We ran PBEsol on C15 TiCr$_{2}$ (+1.5% equibiaxial strain in (001)) and found that its lowest optical phonon at the zone centre (negative if imaginary) is 226.1 cm⁻¹. When K$_{5}$PS (space group P4/mmm) is calculated with SevenNet-l3i5 (machine-learned potential), the lowest optical phonon at the zone centre (negative if imaginary) is 58.52 cm⁻¹. We ran PBEsol on Ru$_{6}$GeSi$_{2}$ (space group P$\bar{6}$2m) and found that its lowest optical phonon at the zone centre (negative if imaginary) is 75.22 cm⁻¹, its resistivity from phonons at 300 K (in the basal plane) is 224.2 μΩ cm, its resistivity from phonons at 300 K (along c) is 87.32 μΩ cm, its electron-phonon coupling constant λ is 0.666 and its electrons' mean free path at 300 K is 2.158 nm. When RbCaH$_{2}$F (space group P4/mmm) (under uniaxial strain of -0.8% in the [100] direction) is calculated with r2SCAN, the lowest optical phonon at the zone centre (negative if imaginary) is 73.48 cm⁻¹, the mean electronic relative permittivity is 2.647 and the long-wavelength refractive index (mean over directions) is 1.627. We ran CHGNet 0.3.0 (machine-learned potential) on CaAlGa3O7 (space group P1) and found that its lowest optical phonon at the zone centre (negative if imaginary) is 76.98 cm⁻¹. When TiWGe (space group P$\bar{6}$2m) is calculated with PET-OMAD-S (machine-learned potential), the lowest optical phonon at the zone centre (negative if imaginary) is 93.62 cm⁻¹. When LiYSe2 (space group I41/amd) (on the lattice of LiYS2) is calculated with r2SCAN, the lowest optical phonon at the zone centre (negative if imaginary) is 83.88 cm⁻¹. We ran r2SCAN on Sr$_{2}$CaSe$_{3}$ (space group P$\bar{3}$m1) and found that its lowest optical phonon at the zone centre (negative if imaginary) is 79.94 cm⁻¹, its mean lattice thermal conductivity at 300 K is 8.191 W/(m K), its lattice thermal conductivity across the c axis at 300 K is 8.243 W/(m K), its lattice thermal conductivity along the c axis at 300 K is 8.087 W/(m K) and its mean lattice thermal conductivity at 300 K with a single isotope of each element is 8.623 W/(m K). We ran r2SCAN on La$_{6}$LuScO$_{2}$ (space group Fm$\bar{3}$m) (+1% equibiaxial strain in (001)) and found that its lowest optical phonon at the zone centre (negative if imaginary) is 42.26 cm⁻¹. When MoRu$_{7}$ (space group P$\bar{6}$m2) is calculated with PBEsol, the lowest optical phonon at the zone centre (negative if imaginary) is 66.44 cm⁻¹, the resistivity from phonons at 300 K (in the basal plane) is 10.59 μΩ cm, the resistivity from phonons at 300 K (along c) is 14.20 μΩ cm, the electron-phonon coupling constant λ is 0.591 and the electrons' mean free path at 300 K is 6.064 nm. When BaCd3Te4 (space group P4/mmm) is calculated with rev-vdW-DF2, the lowest optical phonon at the zone centre (negative if imaginary) is -52.15 cm⁻¹. We ran r2SCAN on AgHg2BSe4 (space group I-4) and found that its lowest optical phonon at the zone centre (negative if imaginary) is 13.55 cm⁻¹. We ran HSE06 on AgCuAl4 (space group P4/mmm) and found that its lowest optical phonon at the zone centre (negative if imaginary) is 123.9 cm⁻¹. We ran r2SCAN on antiperovskite Ca$_{3}$SnO (space group Pm$\bar{3}$m) (+1.5% equibiaxial strain in (110)) and found that its lowest optical phonon at the zone centre (negative if imaginary) is 91.35 cm⁻¹. When Sc$_{2}$MoAl$_{2}$Ga (space group C2/m) (+1.8% shear deformation between [010] and [100]) is calculated with PBEsol, the lowest optical phonon at the zone centre (negative if imaginary) is 124.2 cm⁻¹. We ran PBEsol on Pt$_{2}$NiCuAl$_{2}$ (space group R3m) (+4.5% shear deformation between [1$\bar{1}$00] and [11$\bar{2}$0]) and found that its lowest optical phonon at the zone centre (negative if imaginary) is 55.87 cm⁻¹. We ran SOGGA on Al$_{5}$P$_{3}$O$_{3}$ (space group Pmm2) and found that its lowest optical phonon at the zone centre (negative if imaginary) is 85.09 cm⁻¹. We ran PET-OMAD-S (machine-learned potential) on Cu$_{2}$HgSnSe$_{3}$Te (space group Cm) (-0.5% equibiaxial strain in (010)) and found that its lowest optical phonon at the zone centre (negative if imaginary) is 31.68 cm⁻¹. When Pt$_{3}$Ag$_{2}$Cu (space group P$\bar{3}$m1) (under uniaxial strain of -2% in the [11$\bar{2}$0] direction) is calculated with PET-MAD-S 1.6 (machine-learned potential), the lowest optical phonon at the zone centre (negative if imaginary) is 28.00 cm⁻¹. We ran PET-OMAD-S (machine-learned potential) on ZrNbV$_{4}$ (space group F$\bar{4}$3m) (ε = +1% along [111], all other strain components zero) and found that its lowest optical phonon at the zone centre (negative if imaginary) is 130.0 cm⁻¹. When strontium metavanadate (SrV$_{2}$O$_{6}$) (space group C2/m) (+0.8% equibiaxial strain in (010)) is calculated with r2SCAN, the lowest optical phonon at the zone centre (negative if imaginary) is 82.18 cm⁻¹, the mean electronic relative permittivity is 4.459 and the long-wavelength refractive index (mean over directions) is 2.112. We ran PET-OMAD-S (machine-learned potential) on AgIn2Sn (space group Cm) and found that its lowest optical phonon at the zone centre (negative if imaginary) is 25.43 cm⁻¹. When HgZn$_{2}$SSe$_{2}$ (space group Cm) is calculated with r2SCAN, the lowest optical phonon at the zone centre (negative if imaginary) is 33.64 cm⁻¹, the mean lattice thermal conductivity at 300 K is 2.455 W/(m K) and the mean lattice thermal conductivity at 300 K with a single isotope of each element is 2.480 W/(m K). When Hf$_{3}$SnH (space group Pm$\bar{3}$m) is calculated with PBEsol, the lowest optical phonon at the zone centre (negative if imaginary) is 123.9 cm⁻¹. When Ca$_{3}$ZnO$_{4}$ (space group Pm) is calculated with r2SCAN+D3(BJ)-ATM, the lowest optical phonon at the zone centre (negative if imaginary) is 62.84 cm⁻¹, the mean electronic relative permittivity is 3.455 and the long-wavelength refractive index (mean over directions) is 1.859. We ran r2SCAN+D3(BJ)-ATM on Cs$_{2}$NaGaBr$_{6}$ (space group Fm$\bar{3}$m) (constrained to the Cs$_{2}$NaInBr$_{6}$ lattice) and found that its lowest optical phonon at the zone centre (negative if imaginary) is 22.90 cm⁻¹, its mean electronic relative permittivity is 3.154, its long-wavelength refractive index (mean over directions) is 1.776 and its birefringence (extraordinary less ordinary index) is 0.000. We ran HSE06 on W3Ru (space group Immm) (on the lattice of V3Ru) and found that its lowest optical phonon at the zone centre (negative if imaginary) is 135.7 cm⁻¹. We ran HSE06 on Cd$_{3}$MgSe$_{4}$ (space group I$\bar{4}$2m) and found that its lowest optical phonon at the zone centre (negative if imaginary) is 51.15 cm⁻¹. We ran PBEsol on Ga$_{2}$AlPN$_{2}$ (space group P3m1) and found that its lowest optical phonon at the zone centre (negative if imaginary) is 94.67 cm⁻¹. When hexagonal boron nitride (under uniaxial strain of +1.5% in the [1$\bar{1}$00] direction) is calculated with rVV10, the lowest optical phonon at the zone centre (negative if imaginary) is 46.30 cm⁻¹, the mean lattice thermal conductivity at 300 K is 290.9 W/(m K), the lattice thermal conductivity across the c axis at 300 K is 432.6 W/(m K) and the mean lattice thermal conductivity at 300 K with a single isotope of each element is 341.3 W/(m K). As measured, unstrained BN (h-BN, P63/mmc) has a thermal conductivity of 390 W/(m K) (in the basal plane, 298 K). As measured, unstrained BN (α (hexagonal), P63/mmc) has a thermal conductivity of 20 W/(m K) (ceramic). We ran PBEsol on K2NaIrH6 (space group Fm-3m) (-1.6% biaxial strain in the (110) plane) and found that its lowest optical phonon at the zone centre (negative if imaginary) is 124.4 cm⁻¹, its mean electronic relative permittivity is 3.556 and its long-wavelength refractive index (mean over directions) is 1.886. We ran r2SCAN on CrAu$_{3}$ (space group Pm$\bar{3}$m) and found that its lowest optical phonon at the zone centre (negative if imaginary) is 80.24 cm⁻¹.